r2SCAN meta-GGA gives Mn2PdPt9 [P4/mmm] an ωp of 4.14 eV, a root-mean-square Fermi velocity of 3.50 ×10⁵ m/s, a figure of merit ρ0λ of 11.0 ×10⁻¹⁶ Ω m², a minimum plasma frequency of 3.30 eV, an ωp,max of 4.50 eV and a ρλ along the most favorable axis of 9.57 ×10⁻¹⁶ Ω m².

r2SCAN meta-GGA gives CaMg5Rh6 [Immm] an ωp of 5.50 eV, a root-mean-square Fermi velocity of 6.17 ×10⁵ m/s, a figure of merit ρ0λ of 10.5 ×10⁻¹⁶ Ω m², a minimum plasma frequency of 5.26 eV, an ωp,max of 5.82 eV and a ρλ along the most favorable axis of 9.47 ×10⁻¹⁶ Ω m².